Calculated properties

SiO$_{2}$(101) (α-cristobalite, 4.9 single silanols/nm²), band of the antisymmetric C-H stretch of CH3 bonded to Si (6 modes per cell) at the reacting site before the step O-SiMe3* + GaMe3 → O-GaMe2* + SiMe4 (earlier: SiMe3(NMe2) binds at O-H and loses NMe2 as HNMe2), 1.6 nm² cell | rev-vdW-DF2 (remark: such values missed their lab check in r2SCAN+rVV10) | intensity-weighted band center in the harmonic approximation 3010 cm^-1